DFT results

A P_{S} center (next to 3 Ta) in TaNbS₄ (P6̄m2) (sublattice concentration 1/16) was studied in r²SCAN+rVV10 (remark: doubtful), where its density of states within about 0.4 eV of the Fermi level equals 0.623 states/eV per atom.
Within DFT-LDA, As substituting for Se (next to 2 Ga and 4 In) in InGaSe2 (P4/mmm) (1 in 16) is found to have a density of states within about 0.4 eV of the Fermi level of 0.367 states/eV per atom.
Within rSCAN, a neutral v_{Ir} center in IrCu₂Al₃ (Cmmm) (24-site supercell) is found to have a density of states within about 0.4 eV of the Fermi level of 0.222 states/eV per atom.
PdGa5 (I4/mcm) was studied in r²SCAN (remark: doubtful), where its density of states within about 0.4 eV of the Fermi level equals 0.212 states/eV per atom.
As substituting for C (next to 3 Si and 1 Ta) in TaSiC2 (R3m) (1 in 14) was studied in GGA-PBEsol, where its density of states within about 0.4 eV of the Fermi level equals 0.316 states/eV per atom.
Te substituting for Se (next to 3 W) in TaWS3Se (P3m1) (1 in 6) was studied in DFT-LDA, where its density of states within about 0.4 eV of the Fermi level equals 0.343 states/eV per atom.
Hf₄C₃N (Pm3̄m) was studied in r²SCAN, where its density of states within about 0.4 eV of the Fermi level equals 0.176 states/eV per atom.
Sc substituting for Zr in ZrAg (R-3m) (1 in 16) was studied in GGA-PBEsol, where its density of states within about 0.4 eV of the Fermi level equals 0.926 states/eV per atom.